Calculations on As$_{2}$CsKZn$_{2}$ (P$\bar{3}$m1, #164) with r2SCAN+D4+SOC yield an electron effective mass of 0.08 m_e. With r2SCAN+D3(BJ), we obtain for $\mathrm{P_{S}}$ (site 1 of 2) in GaHS (P1, #1) (1-in-8 replacement) a total spin moment m$_{s}$ of the cell of 1 Bohr magnetons and a max. atomic spin moment m$_{s}$ of 0.293 Bohr magnetons. With DFT-PBEsol, we obtain for the (0 1 0) face of AgO$_{8}$ScTe$_{2}$ (Cmmm, #65) (7.1 Å thick film) a vacuum work function of 5.93 eV. With DFT-PBEsol, we obtain for neutral $\mathrm{Al_{Ga}}$ in Al$_{2}$GaN$_{6}$Sc$_{3}$ (P$\bar{3}$m1, #164) (supercell of 48 atoms) a calculated largest energy gap near the Fermi level of 0.834 eV and a calculated electronic gap between occupied and empty levels of 0.834 eV.